1. atomic H adsorbed on Ni/Si-terminated NiSi(111) precovered with 1.9 acac per nm², 1.54 nm² cell, acac: acetylacetonate: rev-vdW-DF2 shortest H-Si distance (adsorbate H, surface Si) 1.51 Å
2. atomic H adsorbed on Si(111), with one H on each top Si atom, areal density of adsorbates: 0.87 nm⁻²: r2SCAN+rVV10 (remark: at best metastable, as a reacted form is lower in r2SCAN+rVV10; a bond of the surface opens) shortest adsorbate–surface H–Si distance 1.50 Å
3. Si3H8 on the Si-terminated tetragonal MoSi2(112) surface at an initial O coverage of 12.1 atoms/nm², 1.24 nm² of surface per periodic cell: rev-vdW-DF2 (remark: the surface itself rearranges; the layer has a lower arrangement that the search missed; may include a further rebuilding of the surface) shortest H-Si distance (adsorbate H, surface Si) 1.83 Å, maximum Si-H bond length within the adsorbate 1.55 Å, adsorbate Si–Si bond length 2.36 Å